Computed values

AlBAs2 (space group R3m, no. 160), uniaxially strained by -3% along [1-100], zero transverse strain
functional: r2SCAN
remark: without LO-TO splitting
top zone-centre optical mode: 648 1/cm

Lu3Y2GaN6 (space group P-6m2), on the lattice of Sc3Y2GaN6
functional: r2SCAN
remark: without LO-TO splitting
top zone-centre optical mode: 832 1/cm

Ag2Cu3Al3 (space group R32, no. 155)
functional: PET-OMAD-S (machine-learned potential)
remark: without LO-TO splitting
top zone-centre optical mode: 357 1/cm

PbZn3Se3Te (space group P3m1, no. 156)
functional: LDA
remark: without LO-TO splitting
top zone-centre optical mode: 225 1/cm

ordered HgSe0.6Te0.4 (space group R3m, no. 160)
functional: Stillinger-Weber (force field)
remark: without LO-TO splitting
top zone-centre optical mode: 209 1/cm

Li3YSc2S3Te3 (space group P31m, no. 157)
functional: r2SCAN
remark: without LO-TO splitting
top zone-centre optical mode: 387 1/cm

Cs2NaTaSe4 (space group I-42m, no. 121)
functional: MACE-MPA-0+D3(BJ) (machine-learned potential)
remark: without LO-TO splitting
top zone-centre optical mode: 267 1/cm

Pt2CoAl3 (space group P4/mmm, no. 123)
functional: PET-OMat-S (machine-learned potential)
remark: without LO-TO splitting
top zone-centre optical mode: 344 1/cm

ZrTiTe4 (space group C2/m)
functional: rVV10
remark: without LO-TO splitting
top zone-centre optical mode: 228 1/cm

Co2AlSi (space group Fm-3m, no. 225), under biaxial strain of +1.6% in the (110) plane
functional: r2SCAN
remark: without LO-TO splitting
top zone-centre optical mode: 378 1/cm

Si3C (space group Imm2, no. 44), under biaxial strain of -1.5% in the (001) plane
functional: PBEsol
remark: without LO-TO splitting
top zone-centre optical mode: 665 1/cm

SrRhGeSi2 (space group I4mm, no. 107)
functional: HSEsol
remark: without LO-TO splitting
top zone-centre optical mode: 357 1/cm

ordered Sn0.25Ge0.625Si0.125 (space group P3m1, no. 156)
functional: PET-OMat-S (machine-learned potential)
remark: without LO-TO splitting
top zone-centre optical mode: 360 1/cm

Cs2MoF5 (space group P4/mmm, no. 123), under biaxial strain of +0.75% in the (001) plane
functional: r2SCAN
remark: not the ground state; without LO-TO splitting
top zone-centre optical mode: 501 1/cm

ScNbGa (space group P4/nmm, no. 129)
functional: MACE-MPA-0 (machine-learned potential)
remark: without LO-TO splitting
top zone-centre optical mode: 212 1/cm

Fe3Si (space group Fm-3m), -0.8% uniaxial strain along [001]
functional: r2SCAN
remark: without LO-TO splitting
top zone-centre optical mode: 348 1/cm